First-principles data

| Formula | Symmetry | System | Method | Result |
|---|---|---|---|---|
| Ba3Rh | Cmcm | (110) surface, film thickness 12.2 Å | hybrid DFT (HSE06) | near-Fermi-level density of states (DOS, window half-width ≈ 0.2 eV) 0.763 states/eV per atom |
| Ni2AuZn | Pmmn | (100) surface, film thickness 4.2 Å | GAM | near-Fermi-level density of states (DOS, window half-width ≈ 0.2 eV) 1.341 states/eV per atom |
| Ni2Cu13 | P-1 | (010) surface, 10.7 Å film | hybrid DFT (HSE06) | near-Fermi-level density of states (DOS, window half-width ≈ 0.2 eV) 0.267 states/eV per atom |
| RhCo | P2/m | - | DFT-PBEsol | near-Fermi-level density of states (DOS, window half-width ≈ 0.2 eV) 1.513 states/eV per atom; spin polarization ratio near the Fermi energy -9.86 %; largest on-site spin moment 1.631 Bohr magnetons |
| V3PtN | C2/m | (100) surface, 13.2 Å film | DFT-PBEsol | near-Fermi-level density of states (DOS, window half-width ≈ 0.2 eV) 0.888 states/eV per atom |
| CoPt2Ni3 | Cm | - | r²SCAN+rVV10 | near-Fermi-level density of states (DOS, window half-width ≈ 0.2 eV) 0.789 states/eV per atom; spin polarization ratio near the Fermi energy -63.22 %; largest on-site spin moment 2.088 Bohr magnetons |
| FePdNi3 | P-1 | (100) surface, 8.2 Å film | hybrid DFT (HSE06) | near-Fermi-level density of states (DOS, window half-width ≈ 0.2 eV) 0.253 states/eV per atom; spin polarization ratio near the Fermi energy -5.01 %; largest on-site spin moment 3.484 Bohr magnetons |
| ZrV2Ga4 | I4/mmm | - | HSE12s | near-Fermi-level density of states (DOS, window half-width ≈ 0.2 eV) 0.303 states/eV per atom |
| BaIrAs2 | Cmcm | (001) surface, film thickness 6.8 Å | DFT-PBEsol | near-Fermi-level density of states (DOS, window half-width ≈ 0.2 eV) 0.818 states/eV per atom |
| L12 UIr3 | - | (111) surface, film thickness 4.6 Å | r²SCAN+SOC | near-Fermi-level density of states (DOS, window half-width ≈ 0.2 eV) 1.716 states/eV per atom |
| Fe4PtNi | Pmmm | (110) surface, film thickness 4.2 Å | hybrid DFT (HSE06) | near-Fermi-level density of states (DOS, window half-width ≈ 0.2 eV) 0.334 states/eV per atom; largest on-site spin moment 3.387 Bohr magnetons |
| BaIrIn2 | R3m | (11-20) surface, film thickness 7.0 Å | DFT (r2SCAN) | near-Fermi-level density of states (DOS, window half-width ≈ 0.2 eV) 0.402 states/eV per atom |